We ran HSE06 ΔSCF on r²SCAN+rVV10 geometries on a surface Hf atom (bonded to 6 O, and to N of the adsorbate; 1.5 Å below the adsorbate-free surface's top heavy atom) beside the adsorbed product of the step O-H* + O-Zr(NMe2)3* → (O)2Zr(NMe2)2* + HNMe2 (earlier: Zr(NMe2)4 binds at O-H and loses NMe2 as HNMe2) on hydroxylated m-HfO2(-111) slab with 2.3 singly coordinated and 2.3 bridge-bonded OH groups per nm² of surface (at a coverage of 0.76/nm²) (remark: its lab check passed, but had no case like this; the product may have lower forms; less sure for a transition metal in a compound) and found that its Hf 4f7/2 chemical shift referenced to the substrate's own Hf 4f7/2 line is -0.07 eV.